First-principles data

formula & case & theory & remark & result \\
\hline
H/Si$_{0.5}$Ge$_{0.5}$(100)-(2×1) (two H per dimer, one on each atom) & reaction Si-H* + Ru(dmbd)(CO)3 → Si-Ru(CO)3(dmbd·H)* (Ru(dmbd)(CO)3 = tricarbonyl(2,3-dimethylbutadiene)ruthenium), in-plane cell area 1.22 nm² & ωB97M-V//r2SCAN+rVV10 & not checked against measurements; one random arrangement of the alloy & energy of the adsorbed products relative to the separated reactants -0.48 eV \\
amorphous HfO2 with 6.7 OH per nm² & reaction O-H* + SiMe2(C2H4CF3)(NMe2) → O-SiMe2(C2H4CF3)* + HNMe2 (SiMe2(C2H4CF3)(NMe2) = (dimethylamino)dimethyl(3,3,3-trifluoropropyl)silane), 1.19 nm² cell & rev-vdW-DF2//r2SCAN+rVV10 & not checked against measurements; one patch of a glass that a learned potential made & ΔE$_{rxn}$ (separated reactants → separated products) -1.15 eV \\
amorphous MoO$_{3}$ with 4.1 OH/nm² (model of the native oxide on Mo) & reaction MoCl5 → MoCl4* + Cl* at a full inhibitor layer of bis(dimethylamino)dimethylsilane (bound by SiMe2(NMe2)2 + H* → SiC4H12N* + C2H7N; 2.0 per nm²), less one molecule per cell,, in-plane cell area 1.46 nm² & rev-vdW-DF2//r2SCAN+rVV10 & not checked against measurements; a surface atom is drawn up, over an unknown barrier; one patch of a glass that a learned potential made; the reference layer relaxed to a lower form & energy of the adsorbed products relative to the separated reactants -1.15 eV \\
clean Ru(0001) & reaction CCTBA → C12H9Co2O6* + H* (by C-H scission; CCTBA = dicobalt hexacarbonyl tert-butylacetylene) at a full inhibitor layer of (dimethylamino)trimethylsilane (bound by SiMe3(NMe2) → SiC5H14N* + ½ H2; 1.9 per nm²), in-plane cell area 1.57 nm² & optB88-vdW//r2SCAN+rVV10 & not checked against measurements; other bonds change too; the inhibitors move aside, over an unknown barrier & energy of the adsorbed products relative to the separated reactants -2.40 eV \\
H/Si(110) (1 H on each first-layer Si) & reaction Si-H* + HfCp(NMe2)3 → Si-Hf(NMe2)3* + CpH (HfCp(NMe2)3 = (cyclopentadienyl)tris(dimethylamido)hafnium), in-plane cell area 1.25 nm² & HSE06-D3(BJ)//r2SCAN+rVV10 & not checked against measurements; the gaseous product is hardly bound there & energy of the adsorbed products relative to the separated reactants 1.35 eV \\
α-cristobalite SiO2(101) with 4.9 NH2 per nm² & reaction Ru(tmm)(CO)3 → Ru(tmm)(CO)2* + CO (Ru(tmm)(CO)3 = tricarbonyl(trimethylenemethane)ruthenium), 1.63 nm² cell & HSE06-D3(BJ)//r2SCAN+rVV10 & not checked against measurements; the slab has a lower form; the surface is metastable, as it has a lower form & energy of the adsorbed products relative to the separated reactants 0.24 eV; ΔE$_{rxn}$ (separated reactants → separated products) 0.35 eV; desorption energy E$_{des}$ of the gas-phase product 0.11 eV \\
hydroxylated monoclinic ZrO2(-111), with 4.5 bridging OH per nm², carrying the product of O-H* + MoO2(acac)2 → O-MoO2(acac)* + Hacac & reaction MoO2(acac)* + H2 → (MoO2(acac)·H2)* (with its H-H bond parted), in-plane cell area 1.33 nm² & HSE06-D3(BJ)//r2SCAN+rVV10 & not checked against measurements; its electronic state is in doubt & energy of the adsorbed products relative to the separated reactants -0.52 eV \\
amorphous Al2O3 with 7.2 F per nm² & reaction Hf(OtBu)4 → Hf(OtBu)3* + OtBu* (Hf(OtBu)4 = tetrakis(tert-butoxo)hafnium), 2.22 nm² cell & r2SCAN+rVV10 & not checked against measurements; one patch of a glass that a learned potential made; the slab has a lower form & energy of the adsorbed products relative to the separated reactants -4.00 eV \\
wurtzite-structure (B4) CoO(0001) with 5.7 bridging OH per nm², standing in for the native oxide of cobalt & reaction MoO2Cl2 → MoO2Cl* + Cl* at a full inhibitor layer of acetylacetone (enol) (bound by Hacac + OH* → C5H7O2* + H2O; 2.8 per nm²), in-plane cell area 1.40 nm² & optB88-vdW//r2SCAN+rVV10 & not checked against measurements; this method nearly closes the oxide's gap & energy of the adsorbed products relative to the separated reactants -2.14 eV \\
clean Cu(111) & reaction RuO4 → RuO4* (between the inhibitors) at a full inhibitor layer of thiophene (bound by thiophene → C4H3S* + ½ H2; 4.7 per nm²), in-plane cell area 1.48 nm² & optB88-vdW//r2SCAN+rVV10 & not checked against measurements; the inhibitors move aside, over an unknown barrier & energy of the adsorbed products relative to the separated reactants -1.55 eV \\
hydroxylated rutile SnO$_{2}$(110) carrying 4.7 terminal OH per nm² and 4.7 bridging OH per nm² & reaction O-[C3H9Si]* + Ru(EtCp)2 → O-Ru(EtCp)* + [C3H9Si]EtCp (Ru(EtCp)2 = bis(ethylcyclopentadienyl)ruthenium) at a full inhibitor layer of (dimethylamino)trimethylsilane (bound by SiMe3(NMe2) + H* → SiC3H9* + C2H7N; 2.3 per nm²), less one molecule per cell,, in-plane cell area 1.29 nm² & r2SCAN+rVV10 & not checked against measurements; a product has no bond to the surface, and might desorb; may be too low, as electrons probably enter the slab's coarsely sampled conduction band; other bonds change too; sensitive to the slab's thickness & ΔE$_{rxn}$ (separated reactants → separated products) 4.63 eV \\
bare TiN(100) & reaction C2H5S* → C2H5* + S* at a full inhibitor layer of diethyl disulfide (bound by Et2S2 → 2 C2H5S*; 2.8 per nm²), 1.78 nm² cell & optB88-vdW//r2SCAN+rVV10 & r2SCAN+rVV10 missed its lab check on layers' densities and losses; the products may lie far above their lowest places & ΔE$_{rxn}$ to the adsorbed products 1.41 eV \\
bare cubic TaN(100), distorted & reaction MoO2Cl2 → MoO2Cl* + Cl* at a full inhibitor layer of acetic acid (bound by AcOH → C2H3O2* + ½ H2; 5.2 per nm²), 1.54 nm² cell & optB88-vdW//r2SCAN+rVV10 & not checked against measurements; the ideal slab's distortion is peculiar to this cell & energy of the adsorbed products relative to the separated reactants 0.94 eV \\
bare NiSi(010), in the setting Pnma, whose b is the shortest axis & reaction Hf(NMe2)4 → Hf(NMe2)3* + NMe2* (Hf(NMe2)4 = tetrakis(dimethylamido)hafnium) at a full inhibitor layer of aniline (bound by aniline → C6H6N* + H*; 2.7 per nm²), less one molecule per cell,, 1.13 nm² cell & rev-vdW-DF2//r2SCAN+rVV10 & not checked against measurements; the slab has a lower form & energy of the adsorbed products relative to the separated reactants -0.95 eV \\
clean Mo(110) & reaction [C12H28NSi]* + Mo(CO)6 → [C12H28NSi]Mo(CO)5* + CO at a full inhibitor layer of (dimethylamino)dimethyl(octyl)silane (bound by SiMe2(nOct)(NMe2) → SiC12H28N* + ½ H2; 2.6 per nm²), in-plane cell area 1.54 nm² & optB88-vdW//r2SCAN+rVV10 & not checked against measurements & energy of the adsorbed products relative to the separated reactants -0.01 eV; ΔE$_{rxn}$ (separated reactants → separated products) 0.24 eV \\
Ge(100)-(2×1) with H-Ge-Ge-H surface dimers (one H per dimer atom) & reaction Ge-H* + MoO2Cl2 → Ge-MoO2Cl* + HCl, in-plane cell area 1.28 nm² & r2SCAN+rVV10 & not checked against measurements & energy of the adsorbed products relative to the separated reactants 0.18 eV; ΔE$_{rxn}$ (separated reactants → separated products) 0.44 eV; desorption energy E$_{des}$ of the gas-phase product 0.25 eV \\